formula  system  theory  remark  result
parallel bilayer of CdI2-type ZnCl2 on H-MoTe2 in AbA BcA stacking  atomic planes listed from the bottom, A/B/C for anions, layers strained to share one in-plane unit cell  rev-vdW-DF2 with spin-orbit coupling  not checked against measurements  valence band maximum relative to the vacuum above (at K) -4.868 eV; share of the valence band maximum on layer 1 from the bottom 100 %; share of the valence band maximum on layer 2 from the bottom 0.00 %; conduction band minimum relative to the vacuum above (at K) -3.872 eV; share of the conduction band minimum on layer 1 from the bottom 100 %; share of the conduction band minimum on layer 2 from the bottom 0.00 %
5-layer WS2 film in the AbA/BcB/CaC/AbA/BcB configuration  stacking listed bottom to top, anions in uppercase  HSE06 on r2SCAN+rVV10 geometries  not checked against measurements  valence band maximum relative to the vacuum above (at Γ) -5.604 eV; share of the valence band maximum on layer 1 from the bottom 2 %; share of the valence band maximum on layer 2 from the bottom 12 %; share of the valence band maximum on layer 3 from the bottom 33 %; share of the valence band maximum on layer 4 from the bottom 40 %; share of the valence band maximum on layer 5 from the bottom 14 %
a 5-layer stack of BN in Ab Ca Ac Ca Ac stacking  sites lettered from the bottom, anions in capitals  LDA  not checked against measurements  valence band maximum relative to the vacuum above -6.122 eV; conduction band minimum relative to the vacuum above -2.024 eV
an α-In2Se3-type monolayer of Ga2S3  at -2% biaxial strain, relaxed from a polar start, fourfold metal below and sixfold above  r²SCAN  not checked against measurements  valence band maximum relative to the vacuum above -7.016 eV; conduction band minimum relative to the vacuum above -4.892 eV
R-stacked bilayer of trigonal prismatic MoSe2 with the top-layer anions directly above the bottom-layer metal atoms  layers pressed together at 2 GPa, registry given from bottom to top, anions as capital letters  rev-vdW-DF2  not checked against measurements  valence band maximum relative to the vacuum above -5.220 eV; conduction band minimum relative to the vacuum above -4.218 eV
an SnS-type monolayer of SnS  at -1% biaxial strain, relaxed from a polar start  PBEsol  not checked against measurements  valence band maximum relative to the vacuum above -4.402 eV; conduction band minimum relative to the vacuum above -3.173 eV
a bilayer of H-WSTe (Te-W-S from the bottom) on MoSe2 in AbA BaB stacking  sites lettered from the bottom, anions in capitals, strained to a common lattice  optB86b-vdW  not checked against measurements  valence band maximum relative to the vacuum above -5.960 eV; conduction band minimum relative to the vacuum above -5.308 eV
AbA CaC configuration of single-layer MoSSe atop single-layer WSe2 with the Se face of the Se-Mo-S sandwich in contact  atomic planes listed from the bottom, A/B/C for anions, layers strained to share one in-plane unit cell  rev-vdW-DF2 with spin-orbit coupling  not checked against measurements  valence band maximum relative to the vacuum above (at K) -5.785 eV; share of the valence band maximum on layer 1 from the bottom 99 %; share of the valence band maximum on layer 2 from the bottom 1 %; conduction band minimum relative to the vacuum above (at K) -4.762 eV; share of the conduction band minimum on layer 1 from the bottom 0.00 %; share of the conduction band minimum on layer 2 from the bottom 100 %